Computed values

With HSE06, we obtain for Sb substituting for La in A-lanthanum(III) oxide (charge -1, spin 1/2, about Cs symmetry, nucleus: Sb with 3 O at 2.04 to 2.17 Å, part of the defect and with the most spin) (remark: this charge is never the stable one; the isotropic part lacks core polarization) an isotropic ¹²¹Sb hyperfine coupling a of 230 MHz and an axial ¹²¹Sb hyperfine coupling b (A∥ = a + 2b) of 399 MHz.